fcc Th: calculated and measured properties

Bulk modulus. Measurements give 57.7 GPa (cubic, 298 K) and 54.3 GPa (measurement temperature between 1 and 300 K). Calculations give 55.28 GPa with r²SCAN and 61.02 GPa with GGA-PBEsol.

Cohesive energy. Measurements give 575 kJ/mol, or 5.96 eV per atom (enthalpy of atomization) and 5.97 eV per atom (heat of sublimation). Calculations give 6.36 eV/atom with r²SCAN+rVV10, 5.94 eV/atom with r²SCAN and 6.29 eV/atom with GGA-PBE.

Young's modulus. In the lab it is 68.9 GPa (298 K), 79 GPa (fcc) and 75.8 GPa. Calculations give 99.8 GPa with r²SCAN.